Simulation summary

Formula	Case	Functional	Remark	Ga 2p XPS binding energy shift vs. the mean over Ga atoms in the defect-free film [eV]
amorphous In-Ga oxide (In:Ga = 1:5)	Ga atom (neighbours O at 1.80, 1.80, 1.82 and 1.90 Å; nearest metal Ga at 2.82 Å; 3.75 Å from the defect) at an O vacancy (charge +2; the missing O was bonded to 4 Ga; nearest metals Ga at 2.2 Å, Ga at 2.3 Å, Ga at 3.1 Å, Ga at 3.1 Å and Ga at 3.1 Å)	HSE06 ΔSCF on r2SCAN geometries	not checked against measurements; a learned potential made the glass; includes a lasting rearrangement of the glass; without the cell's charged background, about 0.2 eV higher per unit of positive charge	-0.63